DFT results

At the WC level, Ag2Nb2O3Se3 (No. 146) shows a mean density of states in a window of roughly ±0.2 eV centred on E_F of 0.522 states/eV per atom.